Calculated properties

[rev-vdW-DF2] NHCHCHN on the mixed aluminum/nickel-terminated NiAl (110) surface: shortest N–Al bond length between adsorbate and surface = 1.89 Å, shortest N–Ni bond length between adsorbate and surface = 2.01 Å, longest N-C bond length in the adsorbate = 1.38 Å, C-H bond length of the adsorbed species = 1.09 Å, C–C bond distance in the adsorbate = 1.39 Å, N-H bond length of the adsorbed species = 1.02 Å